Computed values

Compound; Space group; Functional; Theoretical energy band gap [eV]
monoclinic Ga3AlN2Sb2; Pm, monoclinic; PBEsol; 0.00
orthorhombic La3Pd4Pb4; Immm, orthorhombic; PBEsol; 0.00